- an O vacancy near the interface of HfO2/SiO2 on Si(001) (model 2), 4.6 Å into the amorphous HfO2 from interface 3, the second interface of SiO2 with HfO2, at a site bonded to 3 Hf, Fermi level at the VBM of Si, against O2 molecules: HISS (remark: one site in one model; not checked against measurements) formation energy (charge 0) 7.13 eV
- bare SnO2(110) in the rutile structure, ordered monolayer of the thiol C12H10S (R-SH → RS* + H*, R = biphenyl-4-yl, H* on a surface anion), coverage 2.33 molecules nm⁻², 1 per surface cell: BEEF-vdW on rev-vdW-DF2 geometries (remark: this kind of calculation missed its lab check; sensitive to the slab's thickness; such changes were mostly too negative) change in work function on coating (the step in the vacuum level, with no band bending) -1.46 eV
- Zr-O bond scission in Zr(OSiH3)2(OH)-OSiH3 (Zr silicate cluster model) by aqueous HF in the presence of H3O⁺, 3 extra explicit H2O, [preassociated etchant] = 1 M, via initial coordination of the entering group to the metal: ωB97M-V/SMD//B3LYP-D4 (remark: this method missed its lab check; includes the metal's uptake of water; the metal may hold too few waters; forms with a further bridge, which can be much lower, were left out) Gibbs energy of the third transition state relative to the separated reactants (Zr-O breaks, 25 °C) -66.1 kJ/mol, Gibbs energy of the product complex relative to the separated reactants (25 °C) -76.7 kJ/mol
- α-cristobalite SiO2(101) with a single-silanol density of 4.9 nm⁻², band of the bend of OH bonded to Si (mixed with the Si-O stretch of OH bonded to Si; motion of the slab's own bonds; the lower in wavenumber of 2 such; 3 modes per cell) at the reacting site after the step Zn-O-H* + HfCl4 → Zn-O-HfCl3* + HCl (earlier: ZnMe2 binds at O-H and loses Me as CH4, then H2O replaces the grafted group's Me with OH, releasing CH4), 1.6 nm² supercell: r²SCAN+rVV10 (remark: not checked against measurements; the product may have lower forms) infrared intensity (per cell, field normal to the surface) 330 km/mol
- β-Ga2O3, vacancy–hafnium complex (V_O–Hf_Ga), mean bond lengths 2.00 Å to the 6 O neighbours of the Ga site and 1.87 Å to the 3 Ga neighbours of the O site, net magnetization 1 μB at charge +2 and 0 μB at charge +1, metastable configuration of charge +2: HSE (remark: one charge is never the lowest (negative U); the pair isn't bound at some charges) mass-weighted displacement ΔQ between the charge states (+2/+1) 3.86 amu^½ Å, largest displacement of an atom between the charge states (+2/+1) 0.27 Å
- wurtzite AlN, zirconium–zirconium complex (Zr_Al–Zr_Al), charge -1, spin 1/2, about Cs symmetry, nucleus: Al with 4 N at 1.87 to 1.89 Å, 2.82 Å from the atom with the most spin, mean of 2 alike: r²SCAN on HSE06 geometries (remark: the isotropic part lacks core polarization) isotropic ²⁷Al hyperfine coupling a 0.88 MHz, axial ²⁷Al hyperfine coupling b (A∥ = a + 2b) 1.91 MHz
- reaction MoOCl4(g) + 4/3 NH3(g) → Mo(s) + 1/6 N2(g) + NO(g) + 4 HCl(g): ωB97M-V with measured sublimation enthalpies (remark: this method missed its lab check) reaction enthalpy at 298 K 2.94 eV
- HfZrO4 (space group Pc), C on O's site next to Y on Zr's site, polar orthorhombic phase, Hf and Zr in alternate (001) planes, charge -1, on the O site with 2 Hf at 2.13 to 2.25 Å and 2 Zr at 2.13 to 2.26 Å, atom: O with 1 Hf at 2.05 Å, 1 Zr at 2.08 Å and 1 Y at 2.21 Å, 2.2 Å from the defect: r²SCAN ΔSCF (remark: such values missed their lab check) core-level O 1s binding-energy shift (relative to the same site in the perfect crystal) -0.52 eV, core-level O 1s binding-energy shift (relative to the mean over O's sites in the perfect crystal) -0.74 eV, initial-state part of the O 1s shift (relative to the same site in the perfect crystal) -0.57 eV, final-state (screening) part of the O 1s shift (relative to the same site in the perfect crystal) 0.05 eV
- 4H-SiC(0001), with one OH on each top Si atom, ordered monolayer of the silanetriol C2H8O3Si (O-H* + R-Si(OH)3 → O-Si(OH)2R* + H2O, R = ethyl), coverage 4.07 molecules nm⁻², 1 per surface cell: rev-vdW-DF2 (remark: this kind of calculation missed its lab check; on the hexagonally stacked one of this polytype's two terraces; such changes were mostly too negative; the silanes aren't cross-linked; the uncoated slab has two close forms, which differ in work function) change in work function on coating (the step in the vacuum level, with no band bending) -0.10 eV
- amorphous indium gallium oxide with an atomic In:Ga ratio of 1:5, O atom (bonded to 1 In and 2 Ga; 2.67 Å from the defect) at an O vacancy (charge 0; the missing O was bonded to 3 Ga; nearest metals Ga at 1.9 Å, Ga at 2.2 Å, Ga at 2.4 Å, Ga at 2.6 Å and Ga at 3.9 Å): r²SCAN (remark: such values missed their lab check; a learned potential made the glass) quadrupole coupling C_Q of ¹⁷O 1.88 MHz, field-gradient asymmetry η 0.84
- polar orthorhombic (Pca21) Hf0.5Zr0.5O2 with Ga on 12.5% of the cation sites and compensating vacancies on 3.12% of the O sites, biaxially strained (-2%) (001) film, single Hf14Zr14Ga4O62 SQS, coherent polarization reversal by exchange of the polar and nonpolar spacer layers: r²SCAN (remark: not checked against measurements) switching barrier 51.9 meV per formula unit, energy of the reversed state relative to the start, with the dopants left in place 48.4 meV per formula unit, spontaneous polarization (half the charge switched along c) 43.6 μC/cm²
- freestanding MoSe2 monolayer with adsorbed MoO2Cl2, molecular adsorbate, areal density 0.66 nm⁻²: r²SCAN+rVV10 shortest nonbonded distance from adsorbate Mo to surface Se 3.70 Å, largest change in Mo-O bond length on adsorption 0.005 Å, largest change in Mo-Cl bond length on adsorption 0.003 Å